With r²SCAN+rVV10 with HSE06 band edges, we obtain for Ir(001) on HfO2(101) (tetragonal zirconia structure) an Ec − EF at the interface of 3.13 eV.
With r²SCAN+rVV10 with HSE06 band edges, we obtain for a bcc Ta(110) contact to cubic SiGe(110) (remark: this method failed a lab check: a barrier's change between two metals on one substrate) an Ec − EF at the interface of 0.657 eV and an EF − Ev at the interface of 0.351 eV.
Calculations on Ni(001) on Mg-ended KMgF3(001) with r²SCAN+rVV10 with HSE06 band edges yield an Ec − EF at the interface of 4.45 eV.
Calculations on a cubic Ba3SnO(100) contact to tetragonal GeO2(100) with r²SCAN+rVV10 with HSE06 band edges (remark: this method failed a lab check: a barrier's change between two metals on one substrate) yield an Ec − EF at the interface of -0.536 eV and an EF − Ev at the interface of 4.29 eV.
With r²SCAN+rVV10 with HSE06 band edges, we obtain for Pm-3m BaMoO3(111) on R-3 MgPdF6(0001) (remark: this method failed a lab check: a barrier's change between two metals on one substrate) an Ec − EF at the interface of 0.595 eV and an EF − Ev at the interface of 3.64 eV.
With r²SCAN+rVV10 with HSE06 band edges, we obtain for Pm-3m NiAl(110) on Fm-3m NiO(100) (remark: this method failed a lab check: a barrier's change between two metals on one substrate) an Ec − EF at the interface of 2.54 eV and an EF − Ev at the interface of 2.08 eV.
Calculations on P-6m2 LiPd(0001) on R-3m La2GeI2(0001) with r²SCAN+rVV10 with HSE06 band edges (remark: this method failed a lab check: a barrier's change between two metals on one substrate) yield an Ec − EF at the interface of 0.188 eV and an EF − Ev at the interface of 0.448 eV.
Calculations on Pm-3m PrB6(111) on R-3m Ba3P2O8(0001) with r²SCAN+rVV10 with HSE06 band edges (remark: this method failed a lab check: a barrier's change between two metals on one substrate; 4f levels left out) yield an Ec − EF at the interface of 3.42 eV and an EF − Ev at the interface of 3.64 eV.
Calculations on 1L MoSSe (Se side down) in contact with Pd(110) with r²SCAN+rVV10 with HSE06 band edges (remark: this method failed a lab check: a barrier's change between two contacts, against spectra) yield an Ec − EF at the interface of 1.12 eV and an EF − Ev at the interface of 0.830 eV.
With r²SCAN+rVV10 with HSE06 band edges, we obtain for a C49 ZrSi2(010) contact to tetragonal TlAlF4(001) (remark: this method failed a lab check: a barrier's change between two metals on one substrate) an Ec − EF at the interface of 0.701 eV and an EF − Ev at the interface of 4.56 eV.
With r²SCAN+rVV10 with HSE06 band edges, we obtain for R3m NiS(11-20) on R-3m RbLuS2(10-14) (remark: this method failed a lab check: a barrier's change between two metals on one substrate) an Ec − EF at the interface of 2.44 eV and an EF − Ev at the interface of 0.791 eV.
With r²SCAN+rVV10 with HSE06 band edges, we obtain for P4/mmm CoPt(101) on Pnma SnSe(100) (remark: this method failed a lab check: a barrier's change between two metals on one substrate) an Ec − EF at the interface of 0.142 eV and an EF − Ev at the interface of 0.841 eV.
Calculations on 1L Sb2Te3 in contact with TiN(110) with r²SCAN+rVV10 with HSE06 band edges (remark: the sheet didn't stay whole; this method failed a lab check: a barrier's change between two contacts, against spectra) yield an Ec − EF at the interface of -0.387 eV and an EF − Ev at the interface of 1.12 eV.
Calculations on a hexagonal Zr(0001) contact to zircon-type NbBO4(100) with r²SCAN+rVV10 with HSE06 band edges (remark: this method failed a lab check: a barrier's change between two metals on one substrate) yield an Ec − EF at the interface of 0.437 eV and an EF − Ev at the interface of 3.87 eV.
Calculations on Cmcm CrB(010) on P-4m2 AlInAs2(001) [zincblende (100)] with r²SCAN+rVV10 with HSE06 band edges (remark: this method failed a lab check: a barrier's change between two metals on one substrate) yield an Ec − EF at the interface of 0.708 eV and an EF − Ev at the interface of 0.690 eV.
Calculations on a tetragonal BaNb4O6(001) contact to tetragonal LaOF(001) with r²SCAN+rVV10 with HSE06 band edges (remark: this method failed a lab check: a barrier's change between two metals on one substrate) yield an Ec − EF at the interface of 3.00 eV and an EF − Ev at the interface of 3.40 eV.
With r²SCAN+rVV10 with HSE06 band edges, we obtain for Pd(111) on Nb2O5(110) an Ec − EF at the interface of 1.68 eV.
With r²SCAN+rVV10 with HSE06 band edges, we obtain for 1L ZrNCl in contact with Tl(0001) (remark: this method failed a lab check: a barrier's change between two contacts, against spectra) an Ec − EF at the interface of 0.118 eV and an EF − Ev at the interface of 2.76 eV.
Calculations on Au(111) on CaO(110) (rock salt structure) with r²SCAN+rVV10 with HSE06 band edges yield an Ec − EF at the interface of 2.79 eV.
Calculations on amorphous Ga0.8Y0.2O1.5 on GaN with r²SCAN with hybrid band edges (remark: a learned potential made the glass; this method failed a lab check: barrier for electrons) yield a CBO (Ga0.8Y0.2O1.5 relative to GaN) of 0.724 eV.
Calculations on Im-3m W(100) on I-43m Ca4Al6O13(100) with r²SCAN+rVV10 with HSE06 band edges (remark: this method failed a lab check: a barrier's change between two metals on one substrate) yield an Ec − EF at the interface of 0.888 eV and an EF − Ev at the interface of 4.71 eV.
Calculations on P63/mmc Mo2GaC(0001) on R-3 CrBr3(0001) with r²SCAN+rVV10 with HSE06 band edges (remark: this method failed a lab check: a barrier's change between two metals on one substrate) yield an Ec − EF at the interface of 0.774 eV and an EF − Ev at the interface of 2.23 eV.
With r²SCAN+rVV10 with HSE06 band edges, we obtain for 1L PtSe2 in contact with Rh(110) (remark: this method failed a lab check: a barrier's change between two contacts, against spectra) an Ec − EF at the interface of 1.04 eV and an EF − Ev at the interface of 0.702 eV.
With r²SCAN+rVV10 with HSE06 band edges, we obtain for a hexagonal Co(0001) contact to tetragonal AlInAs2(100) [zincblende (110)] (remark: this method failed a lab check: a barrier's change between two metals on one substrate) an Ec − EF at the interface of 0.475 eV and an EF − Ev at the interface of 0.923 eV.
With r²SCAN+rVV10 with HSE06 band edges, we obtain for Pm-3m ZrRu(100) on P-1 HfZrO4(110) [baddeleyite (110)], fit 3 (remark: this method failed a lab check: a barrier's change between two metals on one substrate) an Ec − EF at the interface of 0.687 eV and an EF − Ev at the interface of 4.68 eV.
Calculations on Mo(110) on KBr(001) with r²SCAN+rVV10 with HSE06 band edges yield an Ec − EF at the interface of 1.39 eV.
With r²SCAN+rVV10 with HSE06 band edges, we obtain for monolayer PtS2 on TaSe2 (remark: this method failed a lab check: a barrier's change between two contacts, against spectra) an Ec − EF at the interface of 1.29 eV and an EF − Ev at the interface of 1.36 eV.
Calculations on 1L InSe in contact with ZrSiSe with r²SCAN+rVV10 with HSE06 band edges (remark: this method failed a lab check: a barrier's change between two contacts, against spectra) yield an Ec − EF at the interface of 0.812 eV and an EF − Ev at the interface of 1.60 eV.
With r²SCAN+rVV10 with HSE06 band edges, we obtain for 1L α-In2Se3 (octahedral In down) in contact with AuAl2(111) (remark: the sheet didn't stay whole; this method failed a lab check: a barrier's change between two contacts, against spectra) an Ec − EF at the interface of -0.478 eV and an EF − Ev at the interface of 2.02 eV.
Calculations on a fcc Au(111) contact to tetragonal CaMoO4(101), lattice match 2 with r²SCAN+rVV10 with HSE06 band edges (remark: this method failed a lab check: a barrier's change between two metals on one substrate) yield an Ec − EF at the interface of 2.38 eV and an EF − Ev at the interface of 2.44 eV.
With r²SCAN+rVV10 with HSE06 band edges, we obtain for a hexagonal SrAg5(0001) contact to monoclinic AlGa3N4(010) [wurtzite (11-20)] (remark: this method failed a lab check: a barrier's change between two metals on one substrate) an Ec − EF at the interface of 1.31 eV and an EF − Ev at the interface of 2.42 eV.
Calculations on Fm-3m Ca(110) on P63/mmc CaIn2P2(10-10), fit 2 with r²SCAN+rVV10 with HSE06 band edges (remark: this method failed a lab check: a barrier's change between two metals on one substrate) yield an Ec − EF at the interface of 0.788 eV and an EF − Ev at the interface of 0.353 eV.